Computed values

α-Al$_2$O$_3$, point defect $\mathrm{Fe_{i}}$, charge 0, spin 1, about S6 symmetry, nucleus: Al with 6 O at 1.87 to 2.05 Å and 1 Fe at 2.13 Å, 2.13 Å from the atom with the most spin, mean of 2 alike
functional: r2SCAN on HSE06 geometries
remark: the isotropic part lacks core polarization
²⁷Al Fermi contact coupling A$_{iso}$: -53.5 MHz
²⁷Al anisotropic hyperfine constant b (A∥ = a + 2b): 0.48 MHz